DFT results

| Compound | Space group | Case | Method | Remark | Result |
|---|---|---|---|---|---|
| a-InGaZnO (In:Ga:Zn = 3:2:1) | - | In atom (with a share of the trapped electrons; neighbours O at 2.15, 2.21, 2.28 and 2.58 Å; nearest metal In at 2.79 Å; 4.69 Å from the defect) at interstitial H (charge -1; as a hydroxyl; nearest metals Ga at 2.4 Å, In at 2.8 Å, In at 3.0 Å, In at 3.2 Å and Ga at 3.2 Å) | LAK ΔSCF on r2SCAN geometries | not checked against measurements; a learned potential made the glass; it may ionize in a larger cell; metals trap two of the electrons, and in HSE06 such forms are almost never as stable as charge +1; includes a lasting rearrangement of the glass; without the cell's charged background, about 0.2 eV higher per unit of positive charge | In 3d chemical shift in binding energy, referenced to the average of all In sites in the defect-free film -0.07 eV |
| ZnO | P6_3mc, no. 186 | O vacancy at the threading screw (c-type) dislocation, Burgers vector [0001], line along [0001], lowest core structure found, one defect per 10.4 Å of line | r²SCAN | not checked against measurements | charge transition level ε(+2/0) in the bulk, relative to the VBM 0.70 eV |
| adsorbate-free Co (0001) facet | - | C atom (bonded to 2 H and 2 C; one of 2 alike) of intact adsorbed BuSH, coverage 1.19 per nm² | r2SCAN+rVV10 | at best metastable, as a reacted form is lower | bonded C–H distance 1.10 Å; C–C bond length 1.52 Å; height relative to the topmost heavy atom of the surface before adsorption 3.8 Å |
| a-InGaZnO (In:Ga:Zn = 2:3:1) | - | O atom (neighbours In at 2.08 Å (which has 6 O), In at 2.13 Å (5 O), In at 2.14 Å (6 O)), defect-free, quenched sample 1, 1 eV broadening, energy scale calibrated to ZnO's measured peak | LAK with a full core hole on r2SCAN geometries | not checked against measurements; a learned potential made the glass | cross section at the 1st of 2 maxima in the O K-edge NEXAFS spectrum 0.90 Mb; σ_abs at O K-edge peak 2 of 2 0.63 Mb |
| bare AlN (10-10) substrate | - | Si atom (in Cl2HSi; bonded to H and 2 Cl, and to N of the surface) of reacted SiHCl3 (split into Cl2HSi (on Al and N) and Cl (on Al)), coverage 1.08 per nm² | HSE06 ΔSCF on r2SCAN+rVV10 geometries | its lab check passed, but had no case like this; other products may be lower | EB(Si 2p3/2) (adsorbate-free surface E_vac = 0, calibrated to one experimental line) 107.62 eV |
| Ti | P6_3/mmc, no. 194 | (11-20) face, 16.1 Å slab, relaxed in the 1×1 cell, cut between atomic planes 1.47 Å apart, for the outermost Ti atom | r²SCAN | a lower magnetic state may have been missed; in r2SCAN the structure is unstable, or nearly so, even before it's strained; r2SCAN probably overstates the clean faces' magnetism | vertical shift from the bulk lattice site (positive towards the vacuum) -0.13 Å; magnitude of the lateral shift from the unrelaxed bulk position 0.18 Å; minimum Ti-Ti distance 2.707 Å |
| a-GaZnO (Ga:Zn = 1:2) | - | O atom (bonded to 4 Zn; 2.96 Å from the defect) at an O vacancy holding one H (charge +1; as H on metal; the missing O was bonded to 1 Ga and 2 Zn; nearest metals Ga at 1.7 Å, Zn at 2.0 Å, Zn at 2.1 Å, Ga at 3.0 Å and Zn at 3.4 Å) | HSE06 on r2SCAN geometries | such values missed their lab check; a learned potential made the glass | ¹⁷O QCC (C_Q) -1.52 MHz |
| Cl overlayer of adatoms on Al-terminated Ni2Al3(10-11) | - | 1.21 nm² cell | RPBE//rev-vdW-DF2 | not checked against measurements; the surface itself rearranges; at best metastable in rev-vdW-DF2; may be far too high, as forms that rebuild the surface were set aside | ΔEf per adsorbate at 12.4 nm^-2 vs. Cl2(g), mean -1.46 eV |
| monoclinic ZrO2 | P21/c | Nb on Zr's site next to Sc on Zr's site, charge -1, spin 1/2, about C1 symmetry, nucleus: Zr with 7 O at 2.06 to 2.27 Å, 3.32 Å from the atom with the most spin | DD-PBE0 on HSE06 geometries | hardly checked against measurements for such a metal; the isotropic part is numerically unsure by about 3 MHz; the isotropic part lacks core polarization | a_iso(⁹¹Zr) -4.42 MHz |
| diamond-cubic Ge | Fd-3m | O on Ge's site, at the measured lattice, charge -1, C2v symmetry | HSE06 | - | mean O–Ge distance over 2 neighbors of the defect O atom in a 64-site cell with one k-point 1.819 Å |
| RhSi | Pnma, no. 62 | vacancy-mediated Be diffusion, on Si's site, paired with a vacancy of Si, axes b < a < c | RPBE on r2SCAN geometries | not checked against measurements; activation energies built on it missed their lab check | activation energy for migration in the [010] direction 0.74 eV; upper bound on the 3D migration barrier 1.57 eV; E_saddle,max (solute hops) − E_min (solute–vacancy pair) 0.74 eV |
| an Al vacancy near the interface of Al2O3 on Al0.25Ga0.75N(0001) | - | 4.1 Å into the Al0.25Ga0.75N from interface 2, the N face, (000-1), of Al0.25Ga0.75N against Al2O3, at a site bonded to 4 N | r²SCAN | one site in one model; a metastable level in HSE06; a broken-symmetry spin state; the same calculation in HSE06 missed its lab check | +1/0 CTL relative to the Al0.25Ga0.75N VBM 0.21 eV |